Calculated properties

r2SCAN predicts that Na$_{2}$SiSe$_{3}$ (space group Cmc2$_{1}$) has a net magnetization of 0.00 μB per atom.
r2SCAN+rVV10 predicts that Bi$_{2}$GeO$_{5}$ (space group Pnma) has a net magnetization of 0.00 μB per atom.
r2SCAN predicts that Gd$_{2}$NaSe$_{3}$ (space group C2/m) has a net magnetization of 0.00 μB per atom.
r2SCAN gives Pd4InGe (space group Pmc21) a net magnetization of 0.00 μB per atom.
r2SCAN+U gives SnFeLaSrO$_{6}$ (space group P2$_{1}$) a net magnetization of 0.00 μB per atom.
r2SCAN gives LuNi5 (space group P6/mmm) a net magnetization of 0.33 μB per atom.
HSEsol gives ordered GeTe$_{0.75}$Se$_{0.25}$ (space group R3m) a net magnetization of 0.00 μB per atom.
r2SCAN+rVV10 predicts that monoclinic SnTb5Te5 (space group C2/m, no. 12) (remark: 4f moments left out) has a net magnetization of 0.00 μB per atom.
r2SCAN predicts that In$_{3}$Fe (space group P4$_{2}$/mnm) has a net magnetization of 0.50 μB per atom.
r2SCAN gives MnGd$_{6}$Po$_{2}$ (space group P$\bar{6}$2m) a net magnetization of 4.98 μB per atom.
HSEsol predicts that Ga$_{2}$Ag$_{2}$Te$_{3}$Se (space group C2) has a net magnetization of 0.00 μB per atom.
r2SCAN+rVV10 predicts that InSnSb (space group Imm2) has a net magnetization of 0.00 μB per atom.
r2SCAN+rVV10 predicts that SnPbCa$_{2}$Te$_{4}$ (space group R$\bar{3}$m) has a net magnetization of 0.00 μB per atom.
HSE06 predicts that Bi$_{3}$Ca$_{5}$O (space group Fmmm) (remark: the magnetic order is undecided) has a net magnetization of 0.05 μB per atom.
r2SCAN gives TaSc$_{4}$N$_{5}$ (space group P6$_{3}$/mmc) a net magnetization of 0.00 μB per atom.
r2SCAN gives body-centered cubic V a net magnetization of 0.00 μB per atom.
r2SCAN+rVV10 predicts that rock-salt SrO has a net magnetization of 0.00 μB per atom.
r2SCAN gives HP-Bi$_{2}$O$_{3}$ (space group P31c) a net magnetization of 0.00 μB per atom.
r2SCANh gives CsBe$_{2}$BO$_{3}$F$_{2}$ (space group R32) a net magnetization of 0.00 μB per atom.
r2SCAN predicts that TaHfSrNaO$_{6}$ (space group Pc) has a net magnetization of 0.00 μB per atom.
r2SCAN predicts that SnInBa (space group P$\bar{6}$m2) has a net magnetization of 0.00 μB per atom.
r2SCAN gives Th$_{3}$C$_{2}$Br (space group P6$_{3}$/mmc) a net magnetization of 0.00 μB per atom.
r2SCAN gives IrCaB (space group Cmce) a net magnetization of 0.00 μB per atom.
r2SCAN gives Au$_{2}$Mg$_{3}$ (space group I4/mmm) a net magnetization of 0.00 μB per atom.
r2SCAN gives PdK$_{2}$As$_{2}$ (space group Cmcm) a net magnetization of 0.00 μB per atom.
r2SCAN gives Mg2Zn3Te5 (space group C2) a net magnetization of 0.00 μB per atom.
r2SCAN+U predicts that BaMo$_{2}$P$_{3}$O$_{12}$ (space group R$\bar{3}$c) (remark: the magnetic order is undecided) has a net magnetization of 0.28 μB per atom.
r2SCAN gives Ag2InGaSe4 (space group I-42m) a net magnetization of 0.00 μB per atom.
r2SCAN gives ZnTe a net magnetization of 0.00 μB per atom.
r2SCAN predicts that CdAl4As4S (space group Cm) has a net magnetization of 0.00 μB per atom.
r2SCAN gives rock-salt MgSe a net magnetization of 0.00 μB per atom.
r2SCAN+U+rVV10 predicts that V$_{3}$Ca$_{2}$O$_{8}$ (space group C2/m) (remark: the magnetic order is undecided) has a net magnetization of 0.23 μB per atom.